First-principles data

orthorhombic gallium sesquisulfide in Imm2, Sn-on-Ga substitution; r2SCAN with HSE06 band edges; number of singly occupied orbitals in the +1 charge state 0.00; number of singly occupied orbitals in the 0 charge state 1; number of singly occupied orbitals in the -1 charge state 0.00
GaRhO3 in R-3, (10-14) surface, ending in O over 2 O, from the bulk band edges; r²SCAN; IP 6.43 eV